DFT results

Calculations on GaAl<sub>2</sub>P<sub>3</sub> [I-4m2, tetragonal] with GGA-PBEsol yield a bulk modulus K of 86 GPa.
With DFT-LDA, we obtain for wurtzite indium mononitride [P6<sub>3</sub>mc, hexagonal] a bulk modulus K of 148 GPa. Measurements on it find a bulk modulus of 144 GPa (wurtzite, X-ray diffraction).
With PET-OMat-S (machine-learned potential), we obtain for TaCoCu [Imma, orthorhombic] a bulk modulus K of 189 GPa.
Calculations on ScSnSe<sub>2</sub>I [I-4m2, tetragonal] with DFT-LDA yield a bulk modulus K of 45 GPa.